{"compound": "Ga3Mo2Ti4C3", "space_group": "No. 15", "method": "r²SCAN", "resistivity times mean free path along worst axis [×10⁻¹⁶ Ω m²]": 51.6}
{"compound": "InAu", "space_group": "No. 63", "method": "r²SCAN", "resistivity times mean free path along worst axis [×10⁻¹⁶ Ω m²]": 12.9}
{"compound": "Ga4Co5Y2", "space_group": "No. 69", "method": "r²SCAN", "resistivity times mean free path along worst axis [×10⁻¹⁶ Ω m²]": 25.1, "spin polarisation of current [%]": 70}
{"compound": "MgLa3", "space_group": "No. 139", "method": "r²SCAN", "resistivity times mean free path along worst axis [×10⁻¹⁶ Ω m²]": 20.5}
{"compound": "Sc2ZnAl3", "space_group": "P63/mmc", "method": "r²SCAN", "resistivity times mean free path along worst axis [×10⁻¹⁶ Ω m²]": 14.9, "spin polarisation of current [%]": -7}
{"compound": "GaFeSc", "space_group": "No. 74", "method": "r²SCAN", "resistivity times mean free path along worst axis [×10⁻¹⁶ Ω m²]": 20.3, "spin polarisation of current [%]": 59}
{"compound": "Al2RhFe", "space_group": "No. 123", "method": "r²SCAN", "resistivity times mean free path along worst axis [×10⁻¹⁶ Ω m²]": 33.9}
{"compound": "ZnRu2Hf", "space_group": "No. 123", "method": "r²SCAN", "resistivity times mean free path along worst axis [×10⁻¹⁶ Ω m²]": 8.99, "spin polarisation of current [%]": 7}
{"compound": "Y4Al3", "space_group": "P6/mmm", "method": "r²SCAN", "resistivity times mean free path along worst axis [×10⁻¹⁶ Ω m²]": 26.0}
{"compound": "GaPtEr", "space_group": "No. 62", "method": "r²SCAN", "resistivity times mean free path along worst axis [×10⁻¹⁶ Ω m²]": 23.9}
{"compound": "ScMg14Zr", "space_group": "P4/mmm", "method": "r²SCAN", "resistivity times mean free path along worst axis [×10⁻¹⁶ Ω m²]": 21.5}
{"compound": "FeNi3Zn2", "space_group": "P4/mmm", "method": "r²SCAN", "resistivity times mean free path along worst axis [×10⁻¹⁶ Ω m²]": 15.2}
{"compound": "AlTi4Ge6Si", "space_group": "No. 119", "method": "r²SCAN", "resistivity times mean free path along worst axis [×10⁻¹⁶ Ω m²]": 105}
{"compound": "Ga4Rh2Y3", "space_group": "No. 12", "method": "r²SCAN", "resistivity times mean free path along worst axis [×10⁻¹⁶ Ω m²]": 28.9}
{"compound": "IrRh2Ca8", "space_group": "No. 8", "method": "r²SCAN", "resistivity times mean free path along worst axis [×10⁻¹⁶ Ω m²]": 42.2}
{"compound": "CuCaGe", "space_group": "No. 187", "method": "r²SCAN", "resistivity times mean free path along worst axis [×10⁻¹⁶ Ω m²]": 19.4}